carborundum (SiC) (P6₃mc), double-layer Shockley stacking fault (6,2) on the (0001) basal plane, 4H polytype, Zhdanov notation read towards the Si face, fault repeat distance 50 Å
functional: TASK on r2SCAN geometries
remark: not checked against measurements
calculated BGN: 0.742 eV
VBM shift relative to the perfect crystal: 0.049 eV
ΔEc relative to the perfect crystal (positive = higher in energy): -0.694 eV

gallium monoarsenide (GaAs) (P6₃mc), inversion boundary (IDB* model) with (112̄0) boundary plane, spacing between periodic images d = 30 Å
functional: TASK on r2SCAN geometries
remark: not checked against measurements; a shift away from the gap comes only from the repetition
calculated BGN: -0.007 eV
VBM shift relative to the perfect crystal: -0.014 eV
ΔEc relative to the perfect crystal (positive = higher in energy): -0.006 eV

indium monoarsenide (InAs) (F4̄3m), ISF lying in the (111) plane, ε⊥ = +3% (tension positive), energies as enthalpies at the resulting constant normal stress, period 51 Å
functional: HSE06 on r2SCAN geometries
remark: not checked against measurements; the cell has little or no gap; a shift away from the gap comes only from the repetition
calculated BGN: -0.005 eV
VBM shift relative to the perfect crystal: 0.006 eV
ΔEc relative to the perfect crystal (positive = higher in energy): 0.011 eV